Computed values

Al₄C₂FeMn₃Y₂ (space group Fmmm) was studied in PBEsol, where its mean distance from Fe to its 2 nearest neighbours equals 1.924 Å.